Simulation summary

Crystal & Case & Method & Remark & Core-level Zn 2p3/2 binding energy (from the vacuum level of the adsorbate-free surface, calibrated to one measured line) [eV] \\
\hline
hydroxyl-terminated wurtzite ZnO(0001) with bridging OH at a surface density of 5.6 nm⁻² & surface Zn atom (bonded to 4 O; 1.3 Å below the adsorbate-free surface's top heavy atom) beside the adsorbed product of the step O-H* + GaCl3 → O-GaCl2* + HCl, coverage 0.92 per nm² & PBEsol ΔSCF on r²SCAN+rVV10 geometries & its lab check passed, but had no case like this; the slab has an unscreened polarization field; the slab's own field lowers the top's lines by roughly 0.2 eV against the substrate's; its calibration, in a metal, may not carry over; the product may have lower forms & 1024.68 \\